DFT results

According to r2SCAN, monoclinic BiScO₃ has an effective mass of electrons at an angle of 32° to the crystallographic a axis of 0.38 m₀, an electron effective mass me* along the b direction of 0.66 m₀ and an electron effective mass along a direction 32° from the reciprocal axis c* of 0.78 m₀.
According to r²SCAN+rVV10, MnAs₄S₇ [#12] has an electron effective mass me* along the b direction of 0.13 m₀, an electron effective mass along the a axis of 0.31 m₀ and an out-of-plane (⊥ ab) electron effective mass m* of 11 m₀.
At the r²SCAN+rVV10 level, Sr₂Sb₂O₂Te₃ [#12] shows an electron mass in a direction 11° away from the perpendicular to the b–c plane of 0.16 m₀, an electron effective mass me* along the b direction of 0.36 m₀ and an electron mass 11° off the c-axis of 20 m₀.
At the r²SCAN+U level, GdCrVO6 [Cc] shows an electron effective mass me* along the b direction of 5.5 m₀ and an effective electron mass along a* of 5.7 m₀.
According to r2SCAN, RbSrH₂F [#123] has an in-plane electron effective mass m*ab of 0.45 m₀ and an electron mass parallel to the c-axis of 0.72 m₀.
According to r²SCAN+rVV10, Tl₂MnZr₂Se₆ [#12] has an electron effective mass along the a axis of 0.45 m₀, an electron effective mass me* along the b direction of 1.8 m₀ and an out-of-plane (⊥ ab) electron effective mass m* of 2.5 m₀.
At the r²SCAN+rVV10 level, KErMgCl₆ [#163] shows an in-plane electron effective mass m*ab of 1.9 m₀ and an electron mass parallel to the c-axis of 20 m₀.
According to r2SCAN, Cs3ScV2O8 [P-3m1] has an in-plane electron effective mass m*ab of 1.1 m₀ and an electron mass parallel to the c-axis of 3.6 m₀.
At the r²SCAN+U+rVV10 level, KMnSnCl5 [C2/c] shows an electron effective mass along a direction 16° from the reciprocal axis c* of 2.2 m₀, an effective mass of electrons at an angle of 16° to the crystallographic a axis of 3.4 m₀ and an electron effective mass me* along the b direction of 4.3 m₀.
At the r²SCAN+rVV10 level, SrCa₂I₆ [#12] shows an electron effective mass me* along the b direction of 0.53 m₀, an electron effective mass along a direction 28° from the reciprocal axis c* of 0.63 m₀ and an electron effective mass along a direction 6° from [101̄] of 0.89 m₀.
At the r²SCAN+rVV10 level, C30H22Cl6N6Pd [P-1] shows an electron effective mass along a direction 6° from the reciprocal axis c* of 6.7 m₀, an electron effective mass me* (5° off the b-axis) of 9.4 m₀ and an electron mass in a direction 3° away from the perpendicular to the b–c plane of 42 m₀.
At the r2SCAN level, Na₅TlS₄ [#11] shows an electron effective mass me* along the b direction of 0.34 m₀, an effective mass of electrons at an angle of 14° to the crystallographic a axis of 0.41 m₀ and an electron effective mass along a direction 14° from the reciprocal axis c* of 0.48 m₀.
At the r2SCAN level, FrLa2F7 [Cmmm] shows an electron effective mass along the a axis of 0.55 m₀, an electron mass parallel to the c-axis of 0.63 m₀ and an electron effective mass me* along the b direction of 0.63 m₀.
According to r2SCAN, BaPbF6 [R-3] has an in-plane electron effective mass m*ab of 0.88 m₀ and an electron mass parallel to the c-axis of 0.80 m₀.
At the r²SCAN+rVV10 level, KCeSiSe₄ [#4] shows an electron effective mass me* along the b direction of 28 m₀.
According to r2SCAN, NaBa₃Pu₂O₉ [#8] has an electron effective mass me* along the b direction of 16 m₀.
According to r²SCAN+rVV10, TlBiCu₂Cl₆ [#148] has an in-plane electron effective mass m*ab of 0.55 m₀ and an electron mass parallel to the c-axis of 1.7 m₀.
According to r²SCAN+U, Li2CdFeCl6 [P1] has an electron effective mass along a direction 4° from [11̄1̄] of 3.1 m₀, an electron effective mass along a direction 9° from [111̄] of 4.2 m₀ and an electron effective mass along a direction 6° from [11̄1] of 34 m₀.
According to r2SCAN, Sr₂RhO₃ [#71] has an electron effective mass me* along the b direction of 0.59 m₀ and an electron effective mass along the a axis of 2.3 m₀.
At the r²SCAN+rVV10 level, C₁₈H₆Ag₂N₁₄ [#14] shows an electron effective mass me* along the b direction of 6.4 m₀.
At the r²SCAN+rVV10 level, C₆H₁₂BNO₆ [#20] shows an electron effective mass along the a axis of 5.1 m₀, an electron mass parallel to the c-axis of 5.3 m₀ and an electron effective mass me* along the b direction of 32 m₀.
At the r2SCAN level, NaGeO(AsO₄) [#15] shows an electron effective mass along a direction 2° from the reciprocal axis c* of 0.36 m₀, an electron effective mass me* along the b direction of 0.37 m₀ and an effective mass of electrons at an angle of 2° to the crystallographic a axis of 0.43 m₀.
At the r2SCAN level, Ca₃Zn(SeO₃)₄ [#88] shows an in-plane electron effective mass m*ab of 2.3 m₀ and an electron mass parallel to the c-axis of 3.5 m₀.
At the r²SCAN+rVV10 level, InPuCl₄ [#15] shows an electron effective mass me* along the b direction of 5.8 m₀, an electron mass 2° off the c-axis of 7.1 m₀ and an electron mass in a direction 2° away from the perpendicular to the b–c plane of 36 m₀.